We ran DFT (LDA) on NbTaLiKO6 [R3] (remark: doubtful) and found that its directionally averaged hole effective mass (harmonic mean) is 1.875 m0.
We ran DFT-PBEsol on NaLiSe2 [P63/mmc] and found that its directionally averaged hole effective mass (harmonic mean) is 0.657 m0.
We ran DFT (LDA) on K2SbNbO6 [Pmm2] (biaxial ε∥ = -3%, (100) plane) (remark: doubtful) and found that its directionally averaged hole effective mass (harmonic mean) is 1.176 m0.
When CrSi2 (chromium disilicide) [P6422] (-1.2% strain applied along the [0001] axis) is calculated with optB88-vdW, the directionally averaged hole effective mass (harmonic mean) is 1.105 m0. Experimentally, unstrained CrSi2 (C40, P6222) has a hole mass of 3.2 m_e (density-of-states).
We ran DFT-PBEsol on Zn4CdS4Se [R3m] (biaxial ε∥ = -0.75%, (0001) plane) and found that its directionally averaged hole effective mass (harmonic mean) is 0.327 m0, its E_strain is 1.166 meV/atom and its average of the two in-plane principal stresses (tension taken as positive) is -1.025 GPa.
When In2ScYN4 [Fmmm] (+1.5% strain applied along the [010] axis) is calculated with DFT-PBE, the directionally averaged hole effective mass (harmonic mean) is 0.489 m0, the E_strain is 1.604 meV/atom and the σ_uniaxial (tensile > 0) is 2.614 GPa.
We ran DFT-PBEsol on InSi2NbO8 [I-4m2] and found that its directionally averaged hole effective mass (harmonic mean) is 2.422 m0.
When HfSc2SrO6 [Imm2] (at a pressure of 8 GPa) is calculated with DFT-PBEsol, the directionally averaged hole effective mass (harmonic mean) is 1.120 m0.
We ran DFT-r2SCAN on SnHfSr2O6 [I4/m] (remark: doubtful) and found that its directionally averaged hole effective mass (harmonic mean) is 2.057 m0.
We ran DFT-PBEsol on VLuS4 [I41/amd] (-3% strain applied along the [110] axis) and found that its directionally averaged hole effective mass (harmonic mean) is 1.101 m0, its E_strain is 1.548 meV/atom and its σ_uniaxial (tensile > 0) is -0.715 GPa.
When InGa3O6 [R3] (-1.5% uniaxial strain along [0001]) is calculated with DFT-PBEsol, the directionally averaged hole effective mass (harmonic mean) is 1.579 m0, the E_strain is 1.859 meV/atom and the σ_uniaxial (tensile > 0) is -3.511 GPa.
When SnMg2SiN4 [I-4] (biaxial ε∥ = -3%, (100) plane) is calculated with DFT-PBEsol, the directionally averaged hole effective mass (harmonic mean) is 0.979 m0, the E_strain is 16.30 meV/atom and the average of the two in-plane principal stresses (tension taken as positive) is -7.356 GPa.